DFT results

Compound & Space group & Method & Result \\
\hline
cubic WNbSrBaO6 & F-43m, no. 216 & r2SCAN+U & minimum niobium–oxygen bond distance d_min 1.99 Å; minimum tungsten–oxygen bond distance d_min 2.09 Å; minimum barium–oxygen bond distance d_min 2.88 Å; minimum strontium–oxygen bond distance d_min 2.88 Å \\
triclinic Ag2CeBaBr8 & P-1, no. 2 & r2SCAN+rVV10 & minimum silver–bromine bond distance d_min 2.60 Å; minimum cerium–bromine bond distance d_min 2.76 Å; minimum barium–bromine bond distance d_min 3.19 Å \\
Li2Fe2Br7 & Pc & r2SCAN+U+rVV10 & minimum iron–bromine bond distance d_min 2.32 Å; minimum lithium–bromine bond distance d_min 2.45 Å \\
tetragonal Zn2RhHf3 & P4/mmm, no. 123 & r²SCAN & minimum hafnium–rhodium bond distance d_min 2.81 Å; minimum hafnium–zinc bond distance d_min 2.84 Å \\
Mg3Ti2VN6 & P-1 & r²SCAN & minimum vanadium–nitrogen bond distance d_min 1.90 Å; minimum titanium–nitrogen bond distance d_min 1.93 Å; minimum magnesium–nitrogen bond distance d_min 2.16 Å \\
orthorhombic Ga6Co5Fe & Immm, no. 71 & r²SCAN & minimum cobalt–gallium bond distance d_min 2.46 Å; minimum iron–gallium bond distance d_min 2.48 Å \\
BaSm2ZnO5 & Pnma & r²SCAN & minimum zinc–oxygen bond distance d_min 1.97 Å; minimum samarium–oxygen bond distance d_min 2.35 Å; minimum barium–oxygen bond distance d_min 2.69 Å \\
RhPd2Bi & P4/mmm & r²SCAN & Pd–Pd nearest-neighbor distance 2.83 Å; minimum rhodium–bismuth bond distance d_min 2.83 Å \\
C14H14F2N2NiO10S2 & P-1 & r2SCAN+rVV10 & minimum hydrogen–oxygen bond distance d_min 0.97 Å; minimum hydrogen–carbon bond distance d_min 1.08 Å; minimum carbon–oxygen bond distance d_min 1.23 Å; minimum carbon–fluorine bond distance d_min 1.35 Å; minimum nitrogen–carbon bond distance d_min 1.36 Å; C–C nearest-neighbor distance 1.38 Å \\
orthorhombic HgCuCs2Br5 & Cmc2_1, no. 36 & r2SCAN+rVV10 & minimum copper–bromine bond distance d_min 2.36 Å; minimum mercury–bromine bond distance d_min 2.64 Å; minimum cesium–bromine bond distance d_min 3.51 Å \\
monoclinic RhHg2Tl2O6 & C2/m, no. 12 & r²SCAN & minimum rhodium–oxygen bond distance d_min 2.00 Å; minimum mercury–oxygen bond distance d_min 2.08 Å; minimum thallium–oxygen bond distance d_min 2.30 Å \\
trigonal NbLiNaBr6 & P-31c, no. 163 & r2SCAN+rVV10 & minimum niobium–bromine bond distance d_min 2.58 Å; minimum lithium–bromine bond distance d_min 2.69 Å; minimum sodium–bromine bond distance d_min 2.92 Å \\